First-principles data

compound & system & method & remark & isotropic part of the ⁷⁵As hyperfine interaction [MHz] & axial hyperfine interaction parameter b for ⁷⁵As (where A∥ = a + 2b) [MHz] \\
\hline
ZB GaAs & selenium dopant on an arsenic site paired with a gallium-site vacancy (Se_As–V_Ga), charge 0, spin 1, about Cs symmetry, nucleus: As with 3 Ga at 2.44 to 2.47 Å, 3.63 Å from the atom with the most spin & HSE06 & the ground state is unsure; the isotropic part lacks core polarization; in a test radical the isotropic part was over 25% off the all-electron value & 249 & 38.7 \\